We ran r2SCAN fit to orders on Ga₅Fe₃O₁₂ (P-3m1, no. 164) (transition: Néel) and found that its Curie-Weiss temperature from energy mapping is -1602 K.
We ran r2SCAN+U fit to orders on chromium antimonate (I4₁md, no. 109) (transition: Néel) and found that its Curie-Weiss temperature from energy mapping is -43 K.